| Formula | Symmetry | Theory | Net moment [μB/atom] |
|---|---|---|---|
| cesium rubidium cobalt hydride (CsRbCoH₅) | Amm2 | DFT (r2SCAN) | 0.00 |
| KWOF₅ | Cm | r2SCAN+rVV10 | 0.00 |
| Na₂Pd(CN)₄ | I4₁/a | hybrid DFT (HSE06) | 0.00 |
| potassium sodium lithium phosphide (KNaLiP) | P-3m1 | DFT (r2SCAN) | 0.00 |
| nickel platinum tin telluride (Ni₃Pt₃SnTe₂) | I4mm | DFT (r2SCAN) | 0.00 |
| Na-Au compound Na₂Au | I4/mmm | DFT (PBE) | 0.00 |
| magnesium titanium boride (Mg₂TiB₆) | P6/mmm | DFT (r2SCAN) | 0.00 |
| Li2ICl | P3m1 | r2SCAN+rVV10 | 0.00 |
| Na2LiGa3I12 | P21/c | r2SCAN+rVV10 | 0.00 |
| magnesium zinc phosphide (MgZn₂P₂) | Pmn2₁ | DFT (r2SCAN) | 0.00 |
| Ba₂TaSbO₆ | R3 | hybrid DFT (HSE06) | 0.00 |
| cesium rubidium sodium hydride (Cs₂RbNa₂H₅) | I4/mmm | r2SCAN+rVV10 | 0.00 |